Simulation summary

baddeleyite-type HfO2, Nb-Y pair (Nb_Hf–Y_Hf), charge -1, spin 1/2, about C1 symmetry, nucleus: Y with 7 O at 2.17 to 2.36 Å, part of the defect, 3.3 Å from the atom with the most spin
functional: DD-PBE0 on HSE06 geometries
net unpaired spin inside the atomic Voronoi polyhedron: 0.000 electrons

amorphous indium zinc oxide with an atomic In:Zn ratio of 5:1, In atom (bonded to 6 O at 2.11 to 2.63 Å), quenched structure 5, no defects
functional: r²SCAN
remark: such values missed their lab check, which had only other elements; a learned potential made the glass
¹¹⁵In NMR quadrupolar coupling parameter C_Q: 104 MHz
asymmetry parameter η of the electric field gradient tensor: 0.66